Calculated properties

When the Zn(In)-Zn(In) associate in c-In₂O₃ (charge -1, spin 1/2, on the In site with 6 O at a mean 2.18 Å and the In site with 6 O at a mean 2.19 Å, about C1 symmetry, nucleus: In with 6 O at 2.13 to 2.25 Å, 2.25 Å from the atom with the most spin) is calculated with r2SCAN on HSE06 geometries (remark: this charge is never the stable one; the isotropic part lacks core polarization), the ¹¹⁵In isotropic hyperfine constant is -94.9 MHz and the axial hyperfine parameter b for indium-115 (with A∥ = a + 2b) is -0.38 MHz.